First-principles data

r2SCAN+SOC run on V4C2AsSe (space group P-6m2), on the lattice of Ti4C2AsSe finished: calculated bandgap = 0.00 eV
r2SCAN+rVV10 run on LuClI2 (space group P2_1/m, monoclinic) finished: calculated bandgap = 2.90 eV
rSCAN run on Mg2ZnCd3Se3Te3 (space group Cm) finished: calculated bandgap = 1.11 eV
r2SCANh run on Ca2PF (space group Pmmn), +3% biaxial strain in the (001) plane finished: calculated bandgap = 2.19 eV